[a mean-field microkinetic model on RPBE//rev-vdW-DF2 (worse than guessing on published processes)] thermal ALD of ruthenium films on the Ru(10-11) substrate by sequential exposures to [Ru(acac)3] and O₃, doses: 10 Pa for 2 s then 100 Pa for 10 s, with 5 s purges, acac: acetylacetonate (remark: this model missed its lab check; the precursor already loosens a ligand as it lands; the model has no sink for the precursor's carbon, so any that stays limits growth; saturation is unsure, as dense layers rebuild the surface; etching; that may be false, as this functional puts deposition too far uphill; etching may be this functional's error): net Ru growth per cycle (400 °C) = -0.31 atoms/nm²